Calculated properties

Ba2MnSe4 (Fmmm), -3% axial strain along [100] at fixed cross-section | PBEsol+DMFT (remark: not the ground state) | largest long-lived d-shell local moment in the paramagnetic state 3.421 μB | maximum short-time (τ = 0) d-shell moment 3.612 μB
V2Hf2S5Se3 (Pm) | r2SCAN+D3(BJ) (remark: doubtful: it includes the strain energy of another functional's geometry) | enthalpy of formation -1.32 eV atom⁻¹
SrCaPt6In4 (P6/mmm) | HSE06 (remark: doubtful) | density of electronic states g(E) within roughly 0.4 eV on either side of the Fermi level 0.198 states/eV per atom
LaAg4Al3 (R-3m) | vdW-DF-C09 | density of electronic states g(E) within roughly 0.2 eV on either side of the Fermi level 0.385 states/eV per atom
La2Ga2In2O (I4/mmm) | MACE-MPA-0 (machine-learned potential) | mean atomic volume 25.3 Å³/atom
Mo2AlN (P63/mmc), +2% biaxial strain in the (11-20) plane | PET-OMat-S (machine-learned potential) | mean atomic volume 13.1 Å³/atom
USbS (I4/mmm) | LDA (remark: doubtful: it includes the strain energy of another functional's geometry) | enthalpy of formation -0.85 eV atom⁻¹
Al7PBi2Sb4 (R3m) | PBEsol | mean atomic volume 28.7 Å³/atom
FeNi4In5 (P4/mmm) | PBEsol | mean atomic volume 15.0 Å³/atom
AgCuAl2S4 (I-42m), biaxially strained by +1.5% in the (001) plane | DD-RSH-CAM | calculated smallest valence-to-conduction band gap at the same k-point 3.026 eV
Ba2Sb2O7 (C2/m) | MACE-MPA-0 (machine-learned potential) | frequency of the lowest Γ-point optical mode (negative values denote imaginary frequencies) 63.69 cm-1
Ba2Ag2ZnO2Te2 (I4/mmm) | PBEsol | enthalpy of formation -1.34 eV atom⁻¹
C49 ZrSi2 | mTASK | density of electronic states g(E) within roughly 0.2 eV on either side of the Fermi level 0.197 states/eV per atom
B3Al3As2Sb4 (P3m1) | r2SCAN | enthalpy of formation 0.28 eV atom⁻¹
Ge2H2Cl4 (P21/c) | r2SCAN+rVV10 | calculated smallest valence-to-conduction band gap at the same k-point 4.525 eV
NaAlS2 (R-3m) | PBEsol+U | mean atomic volume 21.2 Å³/atom